{"compound": "Bi6Zn2Te4Se2S5", "space_group": "P-3m1, #164", "method": "r²SCAN+rVV10", "formation enthalpy [eV per atom]": -0.4}
{"compound": "Ti5MoSn3", "space_group": "P6_3/mcm, #193", "method": "DFT (r2SCAN)", "formation enthalpy [eV per atom]": -0.3}
{"compound": "CoGa2N3", "space_group": "P-4m2", "method": "DFT (r2SCAN)", "formation enthalpy [eV per atom]": -0.3}
{"compound": "GdSn2NbV8O28", "space_group": "P-1, #2", "method": "DFT (r2SCAN)", "formation enthalpy [eV per atom]": -2.5}
{"compound": "BeIn15As15Se", "space_group": "R3m", "method": "HSEsol", "formation enthalpy [eV per atom]": -0.4}
{"compound": "BiCdSbO6", "space_group": "P42nm", "method": "r²SCAN+rVV10", "formation enthalpy [eV per atom]": -1.3}
{"compound": "Ag48PbS23", "space_group": "Amm2, #38", "method": "r²SCANh", "formation enthalpy [eV per atom]": -0.1}
{"compound": "KSi2Se4", "space_group": "C2/m, #12", "method": "r²SCAN+rVV10", "formation enthalpy [eV per atom]": -0.7}
{"compound": "TaNiGa", "space_group": "Cmcm, #63", "method": "DFT (r2SCAN)", "formation enthalpy [eV per atom]": -0.4}
{"compound": "Y3Ni", "space_group": "Cmcm, #63", "method": "DFT (r2SCAN)", "formation enthalpy [eV per atom]": -0.2}
{"compound": "LiGaO2", "space_group": "Pbam, #55", "method": "r²SCAN+rVV10", "formation enthalpy [eV per atom]": -2.2}
{"compound": "YPtAsO6", "space_group": "P-31c", "method": "DFT (r2SCAN)", "formation enthalpy [eV per atom]": -1.9}
{"compound": "Ag2ScIn2TaS8", "space_group": "P222_1, #17", "method": "r²SCAN+rVV10", "formation enthalpy [eV per atom]": -1.0}
{"compound": "Ni7Pt4Te", "space_group": "I4/mmm, #139", "method": "DFT (r2SCAN)", "formation enthalpy [eV per atom]": -0.1}
{"compound": "W35C36", "space_group": "Cm", "method": "DFT (r2SCAN)", "formation enthalpy [eV per atom]": -0.1}
{"compound": "HgVO3", "space_group": "P1, #1", "method": "r²SCAN+rVV10", "formation enthalpy [eV per atom]": -1.9}
{"compound": "Ca8Ge11MoO32", "space_group": "C2, #5", "method": "DFT (r2SCAN)", "formation enthalpy [eV per atom]": -2.4}
{"compound": "Pb7MoS24", "space_group": "Pm, #6", "method": "r²SCAN+rVV10", "formation enthalpy [eV per atom]": -0.2}
{"compound": "AgBiNiTeO6", "space_group": "Pc", "method": "r²SCANh", "formation enthalpy [eV per atom]": -1.1}
{"compound": "Li4ZnTeO6", "space_group": "C2/c, #15", "method": "hybrid DFT (HSE06)", "formation enthalpy [eV per atom]": -1.8}
{"compound": "BaSi2O5", "space_group": "Cmce, #64", "method": "DFT (r2SCAN)", "formation enthalpy [eV per atom]": -3.0, "experiment": "BaSi2O5 (Pnma): formation enthalpy -2553.1 kJ/mol (298 K)"}
{"compound": "NiAg4O", "space_group": "I4/mmm, #139", "method": "DFT (r2SCAN)", "formation enthalpy [eV per atom]": -0.2}
{"compound": "K3LaIrO6", "space_group": "R-3c, #167", "method": "DFT (r2SCAN)", "formation enthalpy [eV per atom]": -1.9}
{"compound": "Na2Pd3P", "space_group": "P4_332, #212", "method": "DFT (r2SCAN)", "formation enthalpy [eV per atom]": -0.6}